Q: What does PBEsol give for LiYAuIn (space group F-43m)?
A: The Hill shear modulus is 47.63 GPa, the modulus of elasticity (Hill average) is 120.2 GPa, the elastic tensor component C11 is 122.1 GPa, the elastic tensor component C12 is 65.24 GPa, the elastic tensor component C44 is 67.32 GPa and the ν (Hill average) is 0.262.